When the band of the antisymmetric W-F stretch of F bonded to W (one mode per cell) at the reacting site after the step O-H* + WF6 → O-WF5* + HF on hydroxylated monoclinic HfO2(-111), with 2.3 terminal OH and 2.3 bridging OH per nm² (1.3 nm² cell) is calculated with r2SCAN+rVV10 (remark: not checked against measurements; the product may have lower forms), the IR intensity per cell from the dynamic dipole normal to the surface is 0.2 km/mol.
When the band of the N-H stretch of NH bonded to Al and Mo (one mode per cell) at the reacting site after the step N-H* + MoO2Cl2 → N-MoO2Cl* + HCl on AlN(10-10) slab with a single H adsorbed on every top-layer N and a single NH2 on every top-layer Al (A_cell = 0.9 nm²) is calculated with rev-vdW-DF2 (remark: not checked against measurements; the product may have lower forms), the IR intensity per cell from the dynamic dipole normal to the surface is 0.0 km/mol.
When the band of the O-H stretch of hydrogen-bonded OH bonded to Hf and Si (one mode per cell) at the reacting site before the step O-HfCl3* + NH3 → O-HfCl2(NH2)* + HCl (earlier: HfCl4 binds at O-H and loses Cl as HCl) on hydroxylated α-cristobalite SiO2(101) (single silanols, 4.9 OH/nm²) (A_cell = 1.6 nm²) is calculated with r2SCAN+rVV10 (remark: not checked against measurements), the IR intensity per cell from the dynamic dipole normal to the surface is 0.5 km/mol.
When the band of the Ge-H stretch of GeH2 bonded to two Si (the lower in wavenumber of 2 such; one mode per cell) at the reacting site before the step Cl* + H* → HCl(g) (with one atom from each of two neighbouring top atoms that aren't dimerised (SiH-Cl and GeH-H); each site atom also has an outer H) on Si(001)-(2×1):H surface (termination intact outside the sites involved) (A_cell = 2.4 nm²) is calculated with PBEsol (remark: not checked against measurements), the IR intensity per cell from the dynamic dipole normal to the surface is 5.3 km/mol.